Q: What does rVV10 give for Bi2S2Te (C2/m)?
A: The volume is 29.8 Å³/atom.

Q: What does PBEsol give for GaAg$_{2}$SrGe (Imm2)?
A: The volume is 21.1 Å³/atom.

Task: estimate the optB88-vdW result for AlIn$_{2}$Sc (P4/mmm).
Answer: average DOS within approximately ±0.2 eV of the Fermi level 0.490 states/eV per atom

Q: What does HSE06 give for Cu$_{3}$Rh$_{2}$ (I4/mmm) (remark: doubtful)?
A: The total magnetic moment per atom is 0.46 μB/atom.

Q: What does PET-MAD-S 1.6 (machine-learned potential) give for RhRbS$_{2}$ (R$\bar{3}$m)?
A: The formation energy is -0.95 eV/atom.

Task: estimate the SevenNet-l3i5 (machine-learned potential) result for NaK$_{2}$OI (P4/mmm).
Answer: lowest optical phonon frequency at Γ (imaginary shown as negative) 43.86 cm⁻¹

Task: estimate the r²SCAN result for In3GaP3Sb (Cm).
Answer: lowest optical phonon frequency at Γ (imaginary shown as negative) 39.88 cm⁻¹

Q: What does HSE12s give for Ca6Al2O (C2/m)?
A: The average DOS within approximately ±0.2 eV of the Fermi level is 0.689 states/eV per atom.

Task: estimate the PBEsol result for ordered Mg$_{0.5}$Cd$_{0.5}$Se (R3m).
Answer: volume 27.1 Å³/atom

Q: What does r²SCAN give for ZnCoFeV (F$\bar{4}$3m)?
A: The average DOS within approximately ±0.2 eV of the Fermi level is 0.240 states/eV per atom and the average Fermi velocity is 1.570 10⁵ m/s.

Q: What does HSE06 give for B7P2As3Sb2 (R3m)?
A: The theoretical direct band gap is 2.108 eV and the m$_{h}$* (harmonic average over directions) is 0.297 mₑ.

Task: estimate the r²SCAN+D3(BJ)-ATM result for CdCu$_{2}$SiS$_{2}$Te$_{2}$ (C2) (remark: doubtful).
Answer: average high-frequency dielectric constant 8.728 and static refractive index n(0) averaged over directions 2.954